Calculated properties

We ran spin-polarized r2SCAN+rVV10 on geometries relaxed without spin on a (001)-oriented SrRuO3/P4mm-PbTiO3/SrRuO3 heterostructure with RuO2-terminated electrodes under short-circuit boundary conditions (17 cation planes thick, PbO-terminated, cubic perovskite SrRuO3 electrodes strained to the film, abrupt single-domain model, with Ca replacing all outermost cations at the top interface, P pointing toward the top interface) (remark: the same calculation in HSE06 missed its lab check; sensitive to spin; a band edge is near the Fermi level in r2SCAN+rVV10, so carriers may spill into the film) and found that its electron injection barrier at the electrode from which the polarization points away is 1.20 eV, its electron barrier height for polarization directed toward the interface is -0.11 eV, its hole injection barrier at the electrode from which the polarization points away is 0.76 eV and its hole barrier Φh at the interface with positive bound polarization charge is 2.07 eV.

When a free-standing 0.68 nm thick (112) film of NbAs (space group I41md) (6 atomic layers, unlike faces with the top one Nb-terminated, with 3.2 F atoms/nm² adsorbed in an ordered layer on the top face) is calculated with RPBE on rescaled r2SCAN geometries (remark: functionals differ widely on its moments), the N(EF) per atom of the conductor is 0.488 states/(eV atom).